| formula | system | functional | remark | result |
|---|---|---|---|---|
| amorphous HfO2 with 6.7 OH/nm² | reaction O-[C6H12BO2]* + HfCl4 → O-HfCl3* + [C6H12BO2]Cl at a full inhibitor layer of pinacolborane (bound by HBpin + H* → BC6H12O2* + H2; 3.3 per nm²), less one molecule per cell,, 1.19 nm² cell, gas at 10 Pa | transition-state theory on rev-vdW-DF2//r2SCAN+rVV10 | not checked against measurements; one patch of a glass that a learned potential made; with estimated vibrations | log10 of the net rate per site in s⁻¹ at 150 °C, for this reaction in the absence of competing ones -9.9; log10 of the net rate per site in s⁻¹ at 250 °C, for this reaction in the absence of competing ones -8.2; log10 of the net rate per site in s⁻¹ at 350 °C, for this reaction in the absence of competing ones -6.9 |
| Cu(111) (clean surface) | reaction [CH3S]* + Ru(tmm)(CO)3 → [CH3S]Ru(tmm)(CO)2* + CO (Ru(tmm)(CO)3 = tricarbonyl(trimethylenemethane)ruthenium) at a full inhibitor layer of methanethiol (bound by MeSH → CH3S* + ½ H2; 6.1 per nm²), less one molecule per cell,, 1.48 nm² cell, gas at 10 Pa | transition-state theory on optB88-vdW//r2SCAN+rVV10 | not checked against measurements; an unconfirmed saddle; the separated products may be too high; with estimated vibrations | log10 of the net rate per site in s⁻¹ at 150 °C, for this reaction in the absence of competing ones -12.2; log10 of the net rate per site in s⁻¹ at 250 °C, for this reaction in the absence of competing ones -10.1; log10 of the net rate per site in s⁻¹ at 350 °C, for this reaction in the absence of competing ones -8.6 |
| hydroxylated hexagonal La2O3(0001), with 10.0 OH per nm² | reaction [C4H9S]* + Ru(EtCp)2 → EtCp* + [C4H9S]Ru(EtCp) (Ru(EtCp)2 = bis(ethylcyclopentadienyl)ruthenium) at a full inhibitor layer of butanethiol (bound by BuSH + OH* → C4H9S* + H2O; 5.8 per nm²), 1.20 nm² cell, gas at 10 Pa | transition-state theory on optB88-vdW//r2SCAN+rVV10 | not checked against measurements; crowded by its periodic images; from a constrained structure, not a true saddle; the final products' energy is unknown; the slab has a lower form; the surface has many forms, and lower ones may exist; with estimated vibrations | log10 of the net rate per site in s⁻¹ at 150 °C, for this reaction in the absence of competing ones -120.4; log10 of the net rate per site in s⁻¹ at 250 °C, for this reaction in the absence of competing ones -97.7; log10 of the net rate per site in s⁻¹ at 350 °C, for this reaction in the absence of competing ones -82.2 |
| amorphous SiO2 with 4.1 OH per nm² | reaction O-H* + Ni(dmap)2 → O-Ni(dmap)* + Hdmap (Ni(dmap)2 = bis(1-dimethylamino-2-propoxo)nickel) at a full inhibitor layer of (dimethylamino)trimethylsilane (bound by SiMe3(NMe2) + H* → SiC3H9* + C2H7N; 2.8 per nm²), 1.45 nm² cell, gas at 10 Pa | transition-state theory on r2SCAN+rVV10 | not checked against measurements; crowded by its periodic images; from a constrained structure, not a true saddle; its electronic state is in doubt; one patch of a glass that a learned potential made; the final products' energy is unknown; the slab has a lower form; with estimated vibrations | log10 of the net rate per site in s⁻¹ at 150 °C, for this reaction in the absence of competing ones -32.4; log10 of the net rate per site in s⁻¹ at 250 °C, for this reaction in the absence of competing ones -27.1; log10 of the net rate per site in s⁻¹ at 350 °C, for this reaction in the absence of competing ones -23.5 |
| Ru(0001) (clean surface) | reaction [C5H8N]* + Hf(NMe2)4 → NMe2* + [C5H8N]Hf(NMe2)3* (Hf(NMe2)4 = tetrakis(dimethylamido)hafnium) at a full inhibitor layer of pentanenitrile (bound by BuCN → C5H8N* + ½ H2; 2.5 per nm²), 1.57 nm² cell, gas at 10 Pa | transition-state theory on r2SCAN+rVV10 | not checked against measurements; a structure isn't fully relaxed; from a constrained structure, not a true saddle; the final products' energy is unknown; with estimated vibrations | log10 of the net rate per site in s⁻¹ at 150 °C, for this reaction in the absence of competing ones -19.8; log10 of the net rate per site in s⁻¹ at 250 °C, for this reaction in the absence of competing ones -17.3; log10 of the net rate per site in s⁻¹ at 350 °C, for this reaction in the absence of competing ones -15.6 |
| bare TiN(100) | reaction Mo(cht)(CO)3 → C10H7MoO3* + H* (by C-H scission, on the surface's metal atoms; Mo(cht)(CO)3 = tricarbonyl(cycloheptatriene)molybdenum) at a full inhibitor layer of acetylacetone (enol) (bound by Hacac → C5H7O2* + ½ H2; 3.4 per nm²), 1.78 nm² cell, gas at 10 Pa | transition-state theory on r2SCAN+rVV10 | not checked against measurements; from a constrained structure, not a true saddle; its electronic state is in doubt; the final products' energy is unknown; with estimated vibrations | log10 of the net rate per site in s⁻¹ at 150 °C, for this reaction in the absence of competing ones -53.8; log10 of the net rate per site in s⁻¹ at 250 °C, for this reaction in the absence of competing ones -44.1; log10 of the net rate per site in s⁻¹ at 350 °C, for this reaction in the absence of competing ones -37.5 |
| bare W(110) | reaction [C2H3O2]* + MoO2(acac)2 → acac* + [C2H3O2]MoO2(acac)* (MoO2(acac)2 = bis(acetylacetonato)dioxomolybdenum) at a full inhibitor layer of acetic acid (bound by AcOH → C2H3O2* + ½ H2; 7.4 per nm²), 1.48 nm² cell, gas at 10 Pa | transition-state theory on optB88-vdW//r2SCAN+rVV10 | not checked against measurements; a surface atom is drawn up, over an unknown barrier; from a constrained structure, not a true saddle; the final products' energy is unknown; with estimated vibrations | log10 of the net rate per site in s⁻¹ at 150 °C, for this reaction in the absence of competing ones -73.9; log10 of the net rate per site in s⁻¹ at 250 °C, for this reaction in the absence of competing ones -60.9; log10 of the net rate per site in s⁻¹ at 350 °C, for this reaction in the absence of competing ones -52.1 |
| amorphous MoO3, OH coverage 4.1 nm⁻² (native MoOx model) | reaction O-H* + Ru(tmm)(CO)3 → O-Ru(CO)3(tmm·H)* (Ru(tmm)(CO)3 = tricarbonyl(trimethylenemethane)ruthenium) at a full inhibitor layer of bis(dimethylamino)dimethylsilane (bound by SiMe2(NMe2)2 + H* → SiC4H12N* + C2H7N; 2.0 per nm²), 1.46 nm² cell, gas at 10 Pa | transition-state theory on rev-vdW-DF2//r2SCAN+rVV10 | not checked against measurements; a structure isn't fully relaxed; from a constrained structure, not a true saddle; one patch of a glass that a learned potential made; the product can fall back, so it assumes a further step that takes 1 s; with estimated vibrations | log10 of the net rate per site in s⁻¹ at 150 °C, for this reaction in the absence of competing ones -16.5; log10 of the net rate per site in s⁻¹ at 250 °C, for this reaction in the absence of competing ones -15.9; log10 of the net rate per site in s⁻¹ at 350 °C, for this reaction in the absence of competing ones -15.5 |
| wurtzite CoO(0001) with 5.7 bridging OH per nm² (a model of cobalt's native oxide) | reaction O-H* + Hf(NMe2)4 → O-Hf(NMe2)3* + HNMe2 (Hf(NMe2)4 = tetrakis(dimethylamido)hafnium) at a full inhibitor layer of bis(dimethylamino)dimethylsilane (bound by SiMe2(NMe2)2 + H* → SiC4H12N* + C2H7N; 2.8 per nm²), less one molecule per cell,, 1.40 nm² cell, gas at 10 Pa | transition-state theory on optB88-vdW//r2SCAN+rVV10 | not checked against measurements; from a constrained structure, not a true saddle; this method nearly closes the oxide's gap; with estimated vibrations | log10 of the net rate per site in s⁻¹ at 150 °C, for this reaction in the absence of competing ones -0.5; log10 of the net rate per site in s⁻¹ at 250 °C, for this reaction in the absence of competing ones -1.5; log10 of the net rate per site in s⁻¹ at 350 °C, for this reaction in the absence of competing ones -2.1 |
| Co(0001) (clean surface) | reaction [C2H3O2]* + HfCl4 → Cl* + [C2H3O2]HfCl3* at a full inhibitor layer of acetic acid (bound by AcOH → C2H3O2* + ½ H2; 6.8 per nm²), 1.47 nm² cell, gas at 10 Pa | transition-state theory on r2SCAN+rVV10 | not checked against measurements; from a constrained structure, not a true saddle; the product can fall back, so it assumes a further step that takes 1 s; the top may be a constrained point on the way into the layer; with estimated vibrations | log10 of the net rate per site in s⁻¹ at 150 °C, for this reaction in the absence of competing ones 0.4 |
| dimerized Si(100)-(2×1) slab bearing one OH per dimer along one side of the row and one H per dimer along the other | reaction Si-H* + Ru(tmm)(CO)3 → Si-Ru(CO)3(tmm·H)* (Ru(tmm)(CO)3 = tricarbonyl(trimethylenemethane)ruthenium) at a full inhibitor layer of (dimethylamino)trimethylsilane (bound by SiMe3(NMe2) + H* → SiC3H9* + C2H7N; 3.4 per nm²), less one molecule per cell,, 1.18 nm² cell, gas at 10 Pa | transition-state theory on optB88-vdW//r2SCAN+rVV10 | not checked against measurements; its electronic state is in doubt; the product can fall back, so it assumes a further step that takes 1 s; with estimated vibrations | log10 of the net rate per site in s⁻¹ at 150 °C, for this reaction in the absence of competing ones -26.0; log10 of the net rate per site in s⁻¹ at 250 °C, for this reaction in the absence of competing ones -23.8; log10 of the net rate per site in s⁻¹ at 350 °C, for this reaction in the absence of competing ones -22.3 |
| disordered RuO2 layer on Ru(0001), with 3.8 OH per nm² (a model of ruthenium's native oxide), carrying the product of O-H* + MoOCl4 → O-MoOCl3* + HCl | reaction MoOCl3* + H2 → MoHOCl2* + HCl, 1.57 nm² cell, gas at 10 Pa | transition-state theory on optB88-vdW//r2SCAN+rVV10 | not checked against measurements; its electronic state is in doubt; one patch of a glass that a learned potential made | log10 of the net rate per site in s⁻¹ at 150 °C, for this reaction in the absence of competing ones -9.7; log10 of the net rate per site in s⁻¹ at 250 °C, for this reaction in the absence of competing ones -7.4; log10 of the net rate per site in s⁻¹ at 350 °C, for this reaction in the absence of competing ones -5.9; log10 of the net rate per site in s⁻¹ at 450 °C, for this reaction in the absence of competing ones -4.8 |
| bare TiC(100) surface | reaction Hf(NEtMe)4 → Hf(NEtMe)3* + NEtMe* (Hf(NEtMe)4 = tetrakis(ethylmethylamido)hafnium), 1.21 nm² cell, gas at 10 Pa | transition-state theory on optB88-vdW//r2SCAN+rVV10 | r2SCAN+rVV10 missed its lab check on sticking probabilities; a higher saddle may lie on the way; crowded by its periodic images; the product can fall back, so it assumes a further step that takes 1 s | log10 of the net rate per site in s⁻¹ at 150 °C, for this reaction in the absence of competing ones 0.3; log10 of the net rate per site in s⁻¹ at 250 °C, for this reaction in the absence of competing ones 0.7; log10 of the net rate per site in s⁻¹ at 350 °C, for this reaction in the absence of competing ones -1.1; log10 of the net rate per site in s⁻¹ at 450 °C, for this reaction in the absence of competing ones -3.4 |
| amorphous WO3 with 4.1 OH/nm² (model of the native oxide on W) | reaction Mo(cht)(CO)3 → C10H7MoO3* + H* (by C-H scission; Mo(cht)(CO)3 = tricarbonyl(cycloheptatriene)molybdenum), 1.46 nm² cell, gas at 10 Pa | transition-state theory on rev-vdW-DF2//r2SCAN+rVV10 | this method missed its lab check on sticking probabilities; a higher saddle may lie on the way; an unconfirmed saddle; an upper limit; one patch of a glass that a learned potential made; other bonds change too; the product can fall back, so it assumes a further step that takes 1 s; with estimated vibrations | log10 of the net rate per site in s⁻¹ at 150 °C, for this reaction in the absence of competing ones -21.1; log10 of the net rate per site in s⁻¹ at 250 °C, for this reaction in the absence of competing ones -20.0; log10 of the net rate per site in s⁻¹ at 350 °C, for this reaction in the absence of competing ones -19.3; log10 of the net rate per site in s⁻¹ at 450 °C, for this reaction in the absence of competing ones -18.8 |
| amorphous Al2O3 (7.2 OH·nm⁻²) following chemisorption of Ru(chd)(CO)3 as Ru(chd)(CO)2* + CO | reaction Ru(chd)(CO)2* + H2 → Ru(chd)(CO)2(H2) (which leaves the surface), 1.11 nm² cell, gas at 10 Pa | transition-state theory on rev-vdW-DF2//r2SCAN+rVV10 | not checked against measurements; one patch of a glass that a learned potential made; the saddle may be that of another motion; the slab has a lower form | log10 of the net rate per site in s⁻¹ at 150 °C, for this reaction in the absence of competing ones -3.4; log10 of the net rate per site in s⁻¹ at 250 °C, for this reaction in the absence of competing ones -2.0; log10 of the net rate per site in s⁻¹ at 350 °C, for this reaction in the absence of competing ones -1.0; log10 of the net rate per site in s⁻¹ at 450 °C, for this reaction in the absence of competing ones -0.2 |
| (110)-oriented Mo with a (2×1) superstructure of O in threefold hollows (one O per two surface Mo atoms) | reaction MoO2Cl2 → MoOCl2* + O*, 1.12 nm² cell, gas at 10 Pa | transition-state theory on rev-vdW-DF2//r2SCAN+rVV10 | this method missed its lab check on sticking probabilities; a bond of the adsorbed molecule is much longer than in the gas; a higher saddle may lie on the way; the product can fall back, so it assumes a further step that takes 1 s; with estimated vibrations | log10 of the net rate per site in s⁻¹ at 150 °C, for this reaction in the absence of competing ones 1.6; log10 of the net rate per site in s⁻¹ at 250 °C, for this reaction in the absence of competing ones 1.4; log10 of the net rate per site in s⁻¹ at 350 °C, for this reaction in the absence of competing ones 1.2; log10 of the net rate per site in s⁻¹ at 450 °C, for this reaction in the absence of competing ones 0.8 |